Simulation summary

At the PBEsol level, a (110) film of LuSe (about 10 Å thick, with Sn for the outermost Lu) shows an average nearest-neighbour interatomic distance of 2.778 Å, a thickness d from the bottommost to the topmost atom of 9.556 Å and a shortest interatomic distance between a substituted site and the remainder of the film of 2.898 Å.
At the PBEsol level, the (112̄0) face of ordered Mg₀.₂Hg₀.₂Zn₀.₆S (space group R3m, #160) (5.8 Å film) shows an average nearest-neighbour interatomic distance of 2.302 Å, a slab thickness between the outermost nuclei of 4.556 Å and a shortest interatomic contact of 2.240 Å.